Computed values

With PBEsol ΔSCF on r²SCAN+rVV10 geometries, we obtain for an N atom (in C6H18N3Zr; bonded to 2 C and Zr; one of 3 alike) of reacted Zr(NMe2)4 (split into C6H18FN3Zr (with F from the slab, with no bond to the surface) and C2H6N (on Si)) on (0001) face of beta-Si₃N₄ with surface densities of 6.0 nm⁻² F and 6.0 nm⁻² NH (surface coverage 0.67 nm⁻²) (remark: not checked against measurements; other products may be lower) a N 1s CLS (reference: N coordinated to 2 C and 1 Zr in a free Zr(NMe2)4 molecule) of 0.41 eV.
Calculations on an N atom (in C2H5N; bonded to 2 C, and to 2 Ir of the surface) of the adsorbed product of the step NMe2* → MeN=CH2* + H* (earlier: NMe2 is adsorbed alone) on Ir(111) (clean surface) (surface coverage 0.98 nm⁻²) with RPBE ΔSCF on r²SCAN+rVV10 geometries (remark: not checked against measurements; the product may have lower forms) yield a core-level N 1s binding-energy shift (relative to N bonded to H and 2 C in gaseous HNMe2, after adding the adsorbate-free surface's work function) of -0.90 eV.
With HSE06 ΔSCF, we obtain for an N atom (bonded to 3 Si at 1.74 to 1.85 Å; 3.0 Å from the defect's centre; 2.0 Å into the amorphous Si4O5N2 from the interface) at an N vacancy (charge +1; 1.6 Å into the amorphous Si4O5N2 from the interface) in a stack of Si₄O₅N₂ on (001)-oriented Si (remark: atoms' shifts narrowly missed their lab check; one small model of the interface) a N 1s binding energy shift relative to the average inside the defect-free amorphous Si₄O₅N₂ of 0.21 eV.
With RPBE ΔSCF on r²SCAN+rVV10 geometries, we obtain for an N atom (in H3N2; bonded to H and N, and to Ti of the surface) of the adsorbed product of the step N2H4 → NHNH2* + H* (N2H4 dissociates at a bond to H) on bare TiN(100) (coverage 0.86 per nm²) (remark: not checked against measurements; the program warned about the relaxation's electronic state; the product may have lower forms) a N 1s binding energy shift with respect to N bound to 2 H and another N in gaseous N₂H₄ (adsorbate-free surface's work function added) of -5.12 eV.
Calculations on an N atom (in C7H12NOZr; bonded to 2 C and Zr, and to Ga of the surface) of the adsorbed product of the step O-Zr(C5H5)(NMe2)2* + H2O → O-Zr(C5H5)(NMe2)(OH)* + HNMe2 (earlier: ZrCp(NMe2)3 binds at O-H and loses NMe2 as HNMe2) on amorphous InGaZnO4 with 6.9 OH per nm² (coverage 0.86 per nm²) with PBEsol ΔSCF on r²SCAN+rVV10 geometries (remark: not checked against measurements; one small patch, and a learned potential made the glass; the surface is metastable, as it has a lower form; the product may have lower forms) yield a N 1s core-level shift (CLS) vs. gas-phase CpZr(NMe2)3 N bonded to 2 C and Zr, mean of 3 alike atoms of 0.49 eV.
Calculations on an N atom (in C2H6N; bonded to 2 C, and to 2 Cu of the surface) of the adsorbed product of the step Ti(NMe2)4 → Ti(NMe2)3* + NMe2* on bare Cu(100) (coverage 0.99 per nm²) with PBEsol ΔSCF on r²SCAN+rVV10 geometries (remark: not checked against measurements; the product may have lower forms) yield a N 1s BE shift vs. N bonded to 2 C and Ti in Ti(NMe2)4(g) (adsorbate-free surface WF added) of -0.30 eV.
With r²SCAN ΔSCF on r²SCAN+rVV10 geometries, we obtain for an N atom (in C16H41N4Ta; bonded to H, 2 C and Ta) of reacted Ta(NtBu)(NEt2)3 (turned into C16H41N4Ta (with H2 from the slab, on O)) on am-Al₂O₃ with a surface OH concentration of 7.2 per nm² (surface coverage 0.45 nm⁻²) (remark: not checked against measurements; one small patch, and a learned potential made the glass; the surface is metastable, as it has a lower form; other products may be lower) a core-level N 1s binding-energy shift relative to N bonded to 2 C and Ta in gaseous Ta(NtBu)(NEt2)3 of 2.11 eV, an initial-state part of the N 1s shift (relative to N bonded to 2 C and Ta in gaseous Ta(NtBu)(NEt2)3) of 2.21 eV and a final-state (screening) part of the N 1s shift (relative to N bonded to 2 C and Ta in gaseous Ta(NtBu)(NEt2)3) of -0.10 eV.
With r²SCAN ΔSCF, we obtain for the carbon-carbon pair (C(B)–C(B)) in cubic BN (charge 0, atom: N with 2 C at 1.47 Å and 2 B at 1.59 Å, 1.5 Å from the defect) (remark: such values missed their lab check) a N 1s binding energy shift with respect to the pristine bulk of 1.73 eV, a N 1s initial-state CLS vs. defect-free bulk of 2.15 eV and a final-state relaxation contribution to the N 1s BE shift from the perfect-lattice value of -0.42 eV.